Simulation summary

Pd5SiBi [P4/mmm] by r2SCAN => closest Pd–Si contact distance 2.44 angstrom, closest Pd–Bi contact distance 2.83 angstrom
Na2NdPmTe4 [P2/m] by r²SCAN+rVV10 => VB1–VB2 splitting 0.00 eV
La4Co3MnO12 [P-1] by r²SCAN+U => occupation n_3d per Mn atom 4.8, occupied Mn 3d band centre relative to the VBM -4.42 eV, occupation n_2p per O atom 4.9, occupied O 2p band centre relative to the VBM -3.12 eV
MnCo5Ga2 [I4/mmm] by r2SCAN => DOS at the Fermi level 0.27 per eV per atom
Cu2InF8 [C2/m] by r2SCAN => mean net atomic charge of Cu from Bader analysis 1.63 e, mean net atomic charge of In from Bader analysis 2.24 e, mean net atomic charge of F from Bader analysis -0.69 e
Cu2Au5In [I4/mmm] by r2SCAN => imaginary part of the dielectric constant due to interband transitions at 3 eV 8.8, imaginary part of the dielectric constant due to interband transitions at 5 eV 5.0
C12H18N8O2 [P-1] by r²SCAN+rVV10 => electron density-of-states effective mass 7.7 m_e, effective density of states at the conduction band edge at 300 K 5.3e+20 cm⁻³, CB1–CB2 separation 0.00 eV, hole effective mass mh* 8.1 m_e, mh* (DOS) 9.5 m_e, NV (300 K) 7.3e+20 cm⁻³
Cs2TlBr3 [C2/m] by r²SCAN+rVV10 => mean net atomic charge of Cs from Bader analysis 0.83 e, mean net atomic charge of Tl from Bader analysis 0.68 e, mean net atomic charge of Br from Bader analysis -0.78 e
VNi4Pt [F-43m] by r2SCAN => cell volume per atom 12 Å³/atom
LiPaZrSe4 [Imma] by r²SCAN+rVV10 => mean net atomic charge of Li from Bader analysis 0.89 e, mean net atomic charge of Pa from Bader analysis 2.06 e, mean net atomic charge of Zr from Bader analysis 1.87 e, mean net atomic charge of Se from Bader analysis -1.20 e
ZrVMn4 [R3m] by r2SCAN => unscreened Drude plasma energy 3.25 eV, lowest of the three principal unscreened plasma energies 3.06 eV, lowest-energy plasmon 16.42 eV, fraction of incident sunlight absorbed by an opaque specimen 43 %, visible transmittance T_vis at a film thickness of 10 nm 18 %, hyperbolic window width 0.00 eV
Sr6SeS5 [C2/m] by r²SCAN+rVV10 shifted to the HSE06 gap => absorption threshold for vertical transitions at α = 1 μm⁻¹ 3.83 eV, calculated absorption onset energy minus bandgap 0.48 eV, absorption threshold for vertical transitions at α = 10 μm⁻¹ 4.03 eV, direct absorption coefficient at 589 nm 0.00 per μm, theoretical maximum power conversion efficiency of a 0.5 μm thick solar cell from direct absorption 0.2 %